compound  space group  case  functional  remark  calculated smallest direct gap [eV]  experimental value
Sr2TiSnS6  P-3m1  -  PBEsol  doubtful: the gap is so narrow that the bands may be crossed or inverted  0.144  -
BaSnS3  P63/mmc  -  PBEsol  -  0.423  -
WMo2Si6  C222  -2.4% uniaxial strain along [001], other dimensions held  PBE0  -  1.669  -
Ba3Sn2  P43212  +1% uniaxial strain along [001], other dimensions held  r2SCAN  -  0.797  -
ZrPtS2Se2  -  sheet  PBE  -  0.905  -
Cd2SeTe  R3m  -  HSE06@PBE  -  0.910  -
InGa5P6  Cm  +3% biaxial strain in the (001) plane  PBE0@PBE  -  2.151  -
TaNb2VO10  Pm  -  WC  -  1.782  -
Ga2AlP2As  P3m1  +1% uniaxial strain along [1-100]  GW (G₀W₀@PBE)  -  2.255  -
chalcopyrite-type NaPN2  -  -1.6% biaxial strain in the (001) plane  GW (G₀W₀@PBEsol)  -  6.682  -
Mo2S3Se  P3m1  +1.2% uniaxial strain along [11-20]  PBE0@PBE  -  2.564  -
NaLaZr2O6  P4/mmm  at 12 GPa  PBE  -  3.399  -
MgSc2SiO6  P-6m2  at 3 GPa  PBE+rVV10L  -  2.128  -
magnesite (magnesium carbonate)  R-3c  -  HSE06@PBE  -  7.705  -
lutetium orthoaluminate  C2/m  on the lattice of InAlO3  HSE06@PBE  -  6.223  -
2H-carborundum  P63mc  +1.5% biaxial strain in the (10-10) plane, other dimensions held  GW (G₀W₀@PBEsol)  -  4.902  unstrained SiC (3C, F-43m): smallest direct gap = 6.0 eV (298 K)